{"compound": "NbScSr2O6", "space_group": "Amm2, #38", "system": "biaxially strained by +3% in the (010) plane, cell otherwise fixed", "method": "HSEsol", "calculated smallest valence-to-conduction band gap at the same k-point [eV]": 3.495}
{"compound": "CdSnPBi", "space_group": "R3m, #160", "method": "HSE06", "calculated smallest valence-to-conduction band gap at the same k-point [eV]": 0.253}
{"compound": "MgGe2TiO5", "space_group": "P3m1, #156", "system": "under an applied pressure of 0.5 GPa", "method": "PBE", "calculated smallest valence-to-conduction band gap at the same k-point [eV]": 0.316}
{"compound": "Zr2HfGeO8", "space_group": "Amm2, #38", "method": "LDA", "calculated smallest valence-to-conduction band gap at the same k-point [eV]": 2.585}
{"compound": "SnGeSi4O12", "space_group": "C2, #5", "method": "HSE06@PBE", "calculated smallest valence-to-conduction band gap at the same k-point [eV]": 5.547}
{"compound": "tetragonal TiBaO3", "system": "+1% (001) biaxial strain", "lab value": "unstrained TiBaO3 (P4mm): smallest direct gap = 3.05 eV (298 K, optical absorption)", "method": "PBEsol", "calculated smallest valence-to-conduction band gap at the same k-point [eV]": 2.062}
{"compound": "ZnSnSb2", "space_group": "I-42d", "system": "at 1 GPa", "lab value": "ZnSnSb2 (chalcopyrite, I-42d) at ambient pressure: band gap = 0.4 eV (298 K)", "method": "r2SCAN", "calculated smallest valence-to-conduction band gap at the same k-point [eV]": 0.280}
{"compound": "ordered In0.5Ga0.5P0.5As0.5", "space_group": "P3m1, #156", "system": "under an applied pressure of 2 GPa", "method": "HSE06+D3(BJ)", "calculated smallest valence-to-conduction band gap at the same k-point [eV]": 0.792}
{"compound": "TaPb2ScO6", "space_group": "Pmm2, #25", "system": "uniaxially strained by +2% along [001], zero transverse strain", "method": "LDA", "calculated smallest valence-to-conduction band gap at the same k-point [eV]": 2.690}
{"compound": "2H-AlCuO2", "space_group": "P63/mmc, #194", "method": "PBE", "calculated smallest valence-to-conduction band gap at the same k-point [eV]": 2.560}
{"compound": "ordered Ge0.5Si0.5O2", "space_group": "Cmmm, #65", "method": "GW (G0W0 from PBEsol)", "calculated smallest valence-to-conduction band gap at the same k-point [eV]": 5.081}
{"compound": "CsGeClI2", "space_group": "Pmmm, #47", "method": "HSE06@PBE", "calculated smallest valence-to-conduction band gap at the same k-point [eV]": 2.733}